Compound; Symmetry; Case; Functional; Result
ZnCd3At8; P-3m1; -; r²SCAN+D3(BJ); formation energy -0.75 eV per atom
InAlP₂; P3m1; uniaxial strain ∥ [0001]: -0.75%; LDA; "energy relative to the unstrained cell 0.572 meV/atom; uniaxial stress, positive in tension -1.065 GPa"
KAcSeTe; R3m; -; BEEF-vdW; formation energy -1.69 eV per atom
BaSrSi4; F-43m; on the lattice of BaSrAl4; r2SCAN; "mean distance to the nearest neighbour 2.795 Å; mean distance from the Si site to its 6 nearest neighbours 2.942 Å"
KBa₂BiO₅; Immm; -2% (010) biaxial strain; PBEsol; "lowest optical phonon at the zone centre (negative if imaginary) -38.46 cm⁻¹; mean electronic relative permittivity 4.294; long-wavelength refractive index (mean over directions) 2.072"
VWMo₂Si₈; P4/mmm; -; r2SCAN; density of states within about 0.4 eV of the Fermi level 0.221 states/eV per atom
Sr₂PtAu; P4/mmm; -; PET-OMat-S (machine-learned potential); "elastic constant C44 19.93 GPa; Poisson's ratio (Hill average) 0.299; longitudinal speed of sound in a polycrystal 2.895 km/s; transverse speed of sound in a polycrystal 1.549 km/s; elastic Debye temperature 172.1 K"
YAlO3; Pnma; -; HISS; highest zone-centre vibration of the computed cell 763.1 cm⁻¹
YBr₃ (yttrium tribromide); C2/m; -; rVV10; volume 34.4 Å³ per atom
MgMnCo₂; P4/mmm; -1.5% (001) biaxial strain; TM; calculated band gap 0.00 eV
HfZr2Ti3Nb3Ga3; Cmm2; -; BEEF-vdW; calculated band gap 0.00 eV
Ga₂SbTe₄; I4/m; -; GAM; volume 38.2 Å³ per atom